1. CuAgGa4As2Te4 (C222): rSCAN (remark: doubtful: it includes the strain energy of another functional's geometry) formation energy referenced to the I-4m2 phases of CuGa2AsTe2 and AgGa2AsTe2 7.219 meV/atom